* ordered MgSn0.5Si0.5O3 (R3): HSE06 calculated width of the largest electronic gap close to EF 5.453 eV, calculated energy gap between occupied and unoccupied states 5.453 eV
* BiAsSeTe2 (R3m), nanosheet, layer number N = 1: PBE+D3(BJ) ΔHf -0.1 eV atom⁻¹
* TiMoS4 (P-6m2), neutral Va_Mo, 24 atoms per supercell: GFN1-xTB (tight binding) (remark: doubtful: it relaxed to a cell whose proportions differ from the given one's by over 8%) near-Fermi-level density of states (DOS, window half-width ≈ 0.4 eV) 0.637 states/eV per atom
* Na4ZrCO6(100) surface (C2), 4.7 Å thick layer: LDA conduction band minimum below the vacuum level 1.9 eV
* TiP-type ZrAs, P_As (site 1 of 2), dopant: P, 25%: PBE near-Fermi-level density of states (DOS, window half-width ≈ 0.4 eV) 0.328 states/eV per atom
* GeSi5 (I-4m2), (100) surface, 7.8 Å film, hydrogen-capped: HSE06@PBE IP 5.1 eV
* CdCoC2O6 (R-3): PET-OMat-S (machine-learned potential) average volume per atom 11 Å³/atom
* ordered Ta0.5Nb0.5Te4 (P422): PBE0 calculated band-gap energy 0.0 eV
* ordered GaSe0.875S0.125 (Cm): PBE+D3(BJ) a-axis lattice constant 32.29 Å, cell length b 3.750 Å, unit cell dimension c 6.494 Å
* Cd2PI (P3m1), (11-20) surface, 6.5 Å film: PBEsol IP 5.4 eV
* ReO3-type WO3, neutral Va_W, W-rich limit, 32-atom supercell: PBE formation energy 18.1 eV
* ZrTaSnSe4S2, nanosheet: PBEsol near-Fermi-level density of states (DOS, window half-width ≈ 0.4 eV) 0.275 states/eV per atom
* ordered In0.5Al0.5As0.5Sb0.5 (R3m): r²SCAN near-Fermi-level density of states (DOS, window half-width ≈ 0.4 eV) 0.032 states/eV per atom
* rock-salt LiF(110) surface, 9.9 Å thick layer: HSE06@PBE calculated band-gap energy 8.1 eV; vs observed: bulk LiF (Fm-3m): band gap 14.2 eV (single crystal, direct)
* TaMoS2Te2 (P-6m2), W_Mo, substitution level 1/4: PBE near-Fermi-level density of states (DOS, window half-width ≈ 0.4 eV) 0.544 states/eV per atom
* ordered Sb2S1.5Se0.5Te (Pm), nanosheet, layer number N = 1: PBE+D3(BJ) (remark: doubtful) IP 5.2 eV